Computed values

Crystal, Space group, System, Method, Remark, Result
MnZnF4, P-1, -, PBEsol+U, not the ground state, total magnetic moment per atom 0.83 μ_B/atom
Mg2AlSi2, Immm, +0.8% uniaxial strain along [010], DFT-r2SCAN, -, maximum distance from Al to its first-shell neighbors 2.559 angstrom; mean strain normal to the load axis -0.126 %
Co2NiIn, P4/mmm, -, PBEsol+SOC, -, total magnetic moment per atom 0.76 μ_B/atom
Sr4Zr3SnO12, P4/mmm, at 2 GPa, DFT-r2SCAN, -, hole effective mass mh* harmonically averaged over directions 1.343 mₑ
Li3ScBi2, P-3m1, -, SevenNet-0 (machine-learned potential), -, mean atomic volume 21.1 Å³/atom
Ca2CuRh3, R-3m, -, DFT-r2SCAN, -, DOS within ~0.2 eV of EF 0.923 states/eV per atom
orthophosphoric acid, Cm, -, HSE06+D3, doubtful, hole effective mass mh* harmonically averaged over directions 4.248 mₑ
Y6RuO12, R-3, -, LAK, -, optical reflectance for 589 nm light 17.37 %; 589 nm refractive index 2.376; optical constant k at λ = 589 nm 0.325; 193 nm refractive index 2.214; optical constant k at λ = 193 nm 0.522